| Formula | Symmetry | Functional | Resistivity times mean free path, ρλ (along c) [10⁻¹⁶ Ω m²] |
|---|---|---|---|
| TaAu5 | P-62m, #189 | DFT (r2SCAN) | 18.49 |
| TiGe | P4/mmm | DFT (PBEsol) | 13.14 |